{"formula": "perovskite compound GdScO₃", "case": "(001) layer biaxially strained by -3%, P21/m space group, pseudocubic a axis no longer than b", "xc": "DFT (PBEsol)", "remark": "the same calculation in PBEsol on the r2SCAN+rVV10 structure missed its lab check", "a-axis high-frequency permittivity ε∞": 4.97, "optical dielectric constant along the b axis": 4.68, "optical dielectric constant along the c axis": 4.96}
{"formula": "wurtzite AlN containing 16.7 at.% indium relative to total cations", "case": "film orientation (0001), -1% biaxial strain, single quasi-random Al₄₀In₈N₄₈ supercell, mono-domain", "xc": "r2SCAN+rVV10", "remark": "this method missed its lab check", "effective thin-film piezoelectric coefficient d33,f (substrate-clamped, along the surface normal) [pm/V]": 3.12}
{"formula": "a-InGaZnO (In:Ga:Zn = 1:3:6)", "case": "metal with the most spin at an O vacancy holding one H (charge 0; with one electron trapped on metals)", "xc": "DFT (r2SCAN)", "remark": "not checked against measurements; a learned potential made the glass; the isotropic part lacks core polarization; such forms are almost never the stable ones; most sites may ionize in a larger cell", "isotropic ⁶⁷Zn hyperfine coupling (mean over 5 sites where that is Zn) [MHz]": 364, "isotropic ⁶⁷Zn hyperfine coupling (lowest of 5 sites where that is Zn) [MHz]": 263, "isotropic ⁶⁷Zn hyperfine coupling (highest of 5 sites where that is Zn) [MHz]": 451, "scatter (1σ) of the isotropic ⁶⁷Zn hyperfine coupling (over 5 sites where that is Zn) [MHz]": 75}
{"formula": "isolated TiO₂(101) slab of 4 cation layers cleaved from bulk anatase (I41/amd)", "case": "double-sided adsorption, 2 H₂O per side per (2×1) cell of 39 Å²", "xc": "r2SCAN on r2SCAN+rVV10 geometries", "remark": "not checked against measurements; these methods wrongly put other TiO2 phases below rutile", "formation energy from bulk rutile (P42/mnm) and free H₂O molecules at 0 K [meV per cation]": -57.6, "parent-crystal energy referenced to the bulk P42/mnm rutile phase [meV per cation]": -42.5}
{"formula": "single adsorbed palladium atom on a pseudomorphic palladium double layer supported on Ru(0001)", "xc": "RPBE", "remark": "not checked against measurements; the added element's arrangement is assumed", "lowest hopping diffusion barrier [eV]": 0.091}
{"formula": "a-InGaZnO (In:Ga:Zn = 3:1:2)", "case": "O atom (bonded to 2 In and 2 Zn at 1.94 to 2.10 Å), sample 1, generated by quenching, no defect introduced", "xc": "HSE06 on r2SCAN geometries", "remark": "such values missed their lab check; a learned potential made the glass; the sign means little, as η is near 1", "C_Q (e²qQ/h) of ¹⁷O [MHz]": -2.37}
{"formula": "bare W(110)", "case": "surface W atom (bonded to H and 10 W; level with the adsorbate-free surface's top heavy atom; one of 6 alike) beside reacted AsH3 (split into As (on W) and 3 × H (on W)), coverage 0.88 per nm²", "xc": "PBEsol ΔSCF on r2SCAN+rVV10 geometries", "remark": "its lab check passed, but had no case like this; other products may be lower", "W 4f7/2 core-electron binding energy (CEBE) from EF on a scale anchored to one measured line [eV]": 31.19, "W 4f7/2 BE shift from the substrate signal [eV]": -0.20}
{"formula": "InTaS₂", "sg": "P6̄m2, no. 187", "case": "structure optimized with r2SCAN", "xc": "PBEsol + Boltzmann transport with a constant mean free path", "remark": "not checked against measurements", "transverse orbital magnetoresistance Δρ/ρ at Bλ = 100 T nm (averaged over three axes) [%]": 1.1, "transverse orbital magnetoresistance Δρ/ρ at Bλ = 1000 T nm (averaged over three axes) [%]": 34, "orbital Δρ∥/ρ0 averaged over three axes at Bℓ = 100 T·nm [%]": 0.34, "orbital Δρ∥/ρ0 averaged over three axes at Bℓ = 1000 T·nm [%]": 6.8}